DFT-PBEsol gives AgI2AsF6 (space group P2/m, monoclinic) a net moment of 0.00 μB per atom. r²SCAN+rVV10 predicts that chalcopyrite silver aluminium diselenide has a bulk modulus of 62 GPa. r²SCAN+rVV10 gives BiMn2Ba2Sb3 (space group Imm2, orthorhombic) a largest atomic moment of 4.19 μB, a magnetisation of 0.00 T and a lead of parallel spins over the best other order of -300.5 meV per magnetic atom. DFT-PBE gives Al2SrSe4 (space group I-4, tetragonal) a net moment of 0.00 μB per atom. DFT-r2SCAN gives VTiO3N (space group P-1, triclinic) (spin polarization neglected) a density of 3.79 g/cm³ and a cohesive energy of 6.15 eV/atom. DFT-r2SCAN predicts that ScCoH6 (space group R-3m) has an energy of formation of -0.25 eV per atom. DFT-r2SCAN predicts that Yb5Tm2O8 (space group R-3m, rhombohedral) has a density of 10.98 g/cm³ and an energy above competing phases of 51 meV/atom. DFT-r2SCAN predicts that FeNa4OF4 (space group I4/mmm, tetragonal) has an energy of formation of -2.52 eV per atom. DFT-PBE gives Sm2Ti2O5S2 (space group I4/mmm) a shear modulus of 59 GPa and a Young's modulus of 153 GPa. r²SCAN+U predicts that Mn2LiAsO6 (space group P1, triclinic) has an energy of formation of -1.90 eV per atom. DFT-r2SCAN predicts that NbCsTe3 (space group C2221, orthorhombic) has a net moment of 0.00 μB per atom. r²SCAN+U predicts that Li3Co2Fe2O8 (space group C2/m) has an energy of formation of -1.64 eV per atom.